DFT results

| compound | space group | case | method | remark | result |
|---|---|---|---|---|---|
| BAs | F-43m, #216 | hexagonal stacking inclusion, four layers thick, on (111), both boundaries taken together | LDA on r2SCAN geometries | not checked against measurements | fault energy per unit area 86.7 mJ/m² |
| CdS | P6_3mc, #186 | deformation-type intrinsic stacking fault (I2) on (0001), ε_⊥ = −3% (tension positive), energies as enthalpies at the resulting constant normal stress | HSE06 on r2SCAN geometries | not checked against measurements | fault energy per unit area 15.8 mJ/m² |
| (111) intrinsic stacking fault in a zinc-blende InP0.25As0.75 random alloy | - | without solute segregation | HSE06 on r2SCAN geometries | the same calculation in r2SCAN missed its lab check | stacking-fault energy γ_SF 23.3 mJ/m² |
| InN | P6_3mc, #186 | deformation-type intrinsic stacking fault (I2) on (0001), ε_∥ = +2% (biaxial, in-plane, tension positive) | LDA on r2SCAN geometries | not checked against measurements | fault energy per unit area 92.7 mJ/m² |
| GaSb | F-43m, #216 | APB on (110), 10×10²⁰ h⁺/cm³ in the valence band | r²SCAN | not checked against measurements | fault energy per unit area 171 mJ/m² |
| the I2 stacking fault on (0001) in a random wurtzite Zn0.917Cd0.083O alloy | - | without segregation | r²SCAN | this method missed its lab check | stacking-fault energy γ_SF 70.5 mJ/m² |
| ZnO | P6_3mc, #186 | deformation-type intrinsic stacking fault (I2) on (0001), 2×10²⁰ e⁻/cm³ in the conduction band | PBEsol on r2SCAN geometries | not checked against measurements | fault energy per unit area 51.2 mJ/m² |
| Rh | Fm-3m, #225 | (111) ISF | RPBE on r2SCAN geometries | - | fault energy per unit area 194 mJ/m² |
| Al3Sc | Pm-3m | complex stacking fault on (111), with a shift of 1/6[11-2] | RPBE on r2SCAN geometries | the same calculation in r2SCAN missed its lab check | fault energy per unit area 453 mJ/m² |
| BeO | P6_3mc, #186 | extrinsic-type stacking fault on the (0001) plane | PBEsol on r2SCAN geometries | not checked against measurements | fault energy per unit area 108 mJ/m² |
| intrinsic stacking fault lying in the (111) plane of random substitutional fcc Al0.667Zn0.333 | - | without solute segregation | r²SCAN | this method missed its lab check | stacking-fault energy γ_SF 185 mJ/m² |
| InAs | F-43m | coherent twin boundary on (111), a rotation twin, under 3% tensile strain along the plane's normal, counting the work against that constant stress | r²SCAN | not checked against measurements | fault energy per unit area 11.8 mJ/m² |
| BN | F-43m | intrinsic stacking fault on (111), under 3% compressive strain along the plane's normal, counting the work against that constant stress | LDA on r2SCAN geometries | not checked against measurements | fault energy per unit area 329 mJ/m² |
| InP | F-43m, #216 | APB on (110), translated parallel to the fault from the ideal position, stretched 3% perpendicular to it at constant stress, mechanical work included | LDA on r2SCAN geometries | not checked against measurements | fault energy per unit area 380 mJ/m² |
| HfN | Fm-3m, #225 | coherent (111) twin boundary with cations at the boundary plane | RPBE on r2SCAN geometries | not checked against measurements | fault energy per unit area -23.4 mJ/m² |
| Ru | Fm-3m, #225 | (111) ISF, biaxially compressed by 2% in the plane | r²SCAN | not checked against measurements | fault energy per unit area -458 mJ/m² |
| Pt3Ti | Pm-3m | antiphase boundary on (001), with a shift of 1/2[110] | RPBE on r2SCAN geometries | the same calculation in r2SCAN missed its lab check | fault energy per unit area -17.9 mJ/m² |
| Ir | Fm-3m, #225 | (111) CTB, biaxially compressed by 2% in the plane | RPBE on r2SCAN geometries | not checked against measurements | fault energy per unit area 174 mJ/m² |
| SiC | P6_3mc, #186 | two-layer Shockley-type stacking fault with the Zhdanov sequence (6,2) on (0001), 4H, Zhdanov sequence towards the Si face, 3% out-of-plane compression, work done against this fixed stress included | HSE06 on r2SCAN geometries | not checked against measurements | fault energy per unit area -6.2 mJ/m² |
| Cu3Pt | Pm-3m | antiphase boundary on (001), with a shift of 1/2[110] | PBEsol on r2SCAN geometries | the same calculation in r2SCAN missed its lab check | fault energy per unit area -10.2 mJ/m² |
| Hf | P6_3/mmc, #194 | deformation-type intrinsic stacking fault (I2) on (0001), ε_⊥ = −3% (tension positive), energies as enthalpies at the resulting constant normal stress | r²SCAN | not checked against measurements | fault energy per unit area 411 mJ/m² |
| AlNi | Pm-3m, #221 | APB on (110), 1/2[1-11] shift plus lateral slip off the ideal position, plane biaxially stretched by 2% | r²SCAN | this method missed its lab check | fault energy per unit area 536 mJ/m² |
| Re | P6_3/mmc, #194 | four-layer cubic inclusion on (0001), both boundaries taken together | r²SCAN | not checked against measurements | fault energy per unit area 475 mJ/m²; unrelaxed fault energy 485 mJ/m² |
| Cu | Fm-3m | extrinsic stacking fault on (111) | r²SCAN | not checked against measurements | fault energy per unit area 52.7 mJ/m²; unrelaxed fault energy 52.9 mJ/m² |